Simulation summary

HSE gives a (011) slab of gallium aluminum nitride GaAl3N4 [Pm] (outermost layer Al2N2, subsurface GaAlN2, from the bulk band edges) an ionization potential of 6.64 eV. HSE predicts that monoclinic CaGa2O4(100) (outermost layer half a layer of Ca, subsurface O, from the bulk band edges) has an ionization potential of 7.02 eV. r²SCAN predicts that the (10-1) surface of Sr3WO6 [P21/c] (ending in O over O, O and Sr, from the bulk band edges) has an ionization potential of 5.94 eV. HSE gives GeO(120) [Pca21] (outermost layer Ge, subsurface O, from the bulk band edges) an ionization potential of 5.29 eV. HSE gives the (311) surface of Pb7SnTe8 [Fm-3m] (ending in 2 Pb (out of Pb3Sn) over half a plane of Te, half a plane of Pb and 4 Te, from the bulk band edges) an ionization potential of 4.06 eV. HSE gives the (10-11) surface of Cu2NiMn3O8 [R-3m] (ending in half a plane of Mn over Cu, from the bulk band edges) an ionization potential of 3.75 eV. HSE predicts that a (100) slab of potassium niobium oxide KNb3O8 [Cmcm] (outermost layer KNb3O8, subsurface KNb3O8, from the bulk band edges) has an ionization potential of 7.58 eV. r²SCAN predicts that Tl2Zn(SO4)2·6H2O(010) [P21/c] (outermost layer O, subsurface H, from the bulk band edges) has an ionization potential of 6.82 eV. r2SCAN+U predicts that a (010) slab of lanthanum molybdenum oxide LaMoO4 [C2/c] (outermost layer 2 O, subsurface La, from the bulk band edges) has an ionization potential of 5.14 eV. HSE gives a (100) slab of zinc beryllium selenide ZnBeSe2 [Pna21] (outermost layer ZnBeSe2, subsurface ZnBeSe2, from the bulk band edges) an ionization potential of 6.36 eV. HSE gives HgGa4As4S(11-20) [R3m] (outermost layer HgGa4As4S, subsurface HgGa4As4S, from the bulk band edges) an ionization potential of 5.43 eV. r2SCAN+rVV10 gives a (10-1) slab of barium antimonide Ba2Sb3 [P21/c] (outermost layer Sb, subsurface 4 Sb, from the bulk band edges) an ionization potential of 3.74 eV. HSE predicts that C7H3NO4Pb(10-1) [P21/c] (outermost layer H (out of OH2), subsurface O (out of CO), CH, C, O, half a layer of Pb2C4, O, C (out of CO), C, OH (out of OH2) and N, from the bulk band edges) has an ionization potential of 6.81 eV. r2SCAN+rVV10 predicts that chalcopyrite InGaSb2(001) (outermost layer half a layer of Sb, subsurface InGa, from the bulk band edges) has an ionization potential of 4.68 eV. r2SCAN+U gives CrP3O9(010) [P21/c] (outermost layer O, subsurface PO, from the bulk band edges) an ionization potential of 8.50 eV. r2SCAN+U predicts that a (100) slab of thallium strontium manganese fluoride Tl4SrMn3F12 [Im-3m] (outermost layer SrMn3F8, subsurface F, from the bulk band edges) has an ionization potential of 4.39 eV. r2SCAN+rVV10 gives a (110) slab of cadmium zinc telluride Cd3ZnTe4 [P-43m] (outermost layer Te, subsurface 2 Cd, from the bulk band edges) an ionization potential of 5.47 eV. HSE gives a (001) slab of nickel titanium oxide NiTi2O5 [Cmcm] (outermost layer NiO, subsurface O, from the bulk band edges) an ionization potential of 5.88 eV. HSE predicts that the (10-11) surface of 2H-AuAlO2 [P63/mmc] (ending in O over Au (out of AuO) and Al, from the bulk band edges) has an ionization potential of 5.84 eV. r²SCAN gives a (010) slab of ruthenium germanide Ru2Ge3 [Pbcn] (outermost layer Ru, subsurface RuGe2, from the bulk band edges) an ionization potential of 4.63 eV. r²SCAN predicts that marcasite-type RuSb2(010) [Pnnm] (outermost layer Sb, subsurface Ru, from the bulk band edges) has an ionization potential of 5.09 eV. HSE gives a (001) slab of calcium manganese oxide Ca3Mn2O6 [I4/mmm] (outermost layer Ca, subsurface O, from the bulk band edges) an ionization potential of 4.04 eV. HSE predicts that a (101) slab of hafnium titanium palladium antimonide HfTi2Pd4Sb4 [I-42m] (outermost layer half a layer of Sb, subsurface Pd, from the bulk band edges) has an ionization potential of 4.77 eV. HSE predicts that the (001) surface of C2H4LiO5P [P21/c] (ending in H over LiO, from the bulk band edges) has an ionization potential of 8.10 eV. HSE gives the (100) surface of PdPS [Pbcn] (ending in S over Pd, from the bulk band edges) an ionization potential of 6.22 eV. r²SCAN gives the (001) surface of Eu2PdH4 [Pnma] (ending in Eu over 2 H, from the bulk band edges) an ionization potential of 1.84 eV. r²SCAN predicts that the (101) surface of scheelite-type SrMoO4 [I41/a] (ending in O over O, Mo and O, from the bulk band edges) has an ionization potential of 9.18 eV. HSE predicts that a (101) slab of lithium tin fluoride Li2SnF6 [P42/mnm] (outermost layer F, subsurface Li, from the bulk band edges) has an ionization potential of 10.81 eV. r2SCAN+rVV10 gives C16H12MnN2O4(011) [P-1] (outermost layer NH, subsurface H (out of CH), C, C, 2 C (out of C2H) and H, from the bulk band edges) an ionization potential of 5.68 eV. r²SCAN gives a (0001) slab of magnesium indium nitride MgIn2N2 [R-3m] (outermost layer In, subsurface N, from the bulk band edges) an ionization potential of 5.18 eV. HSE gives Cu3In3SiSe8(110) [P-4] (outermost layer 2 Se, subsurface CuInSi, from the bulk band edges) an ionization potential of 5.83 eV. HSE gives a (211) slab of hafnium zirconium oxide HfZrO4 [I41md] (outermost layer O, subsurface Zr, O, O and Zr, from the bulk band edges) an ionization potential of 7.54 eV.